Computed values

cubic TiAl₃ by DFT (r2SCAN) -> net moment 0.0 μB/atom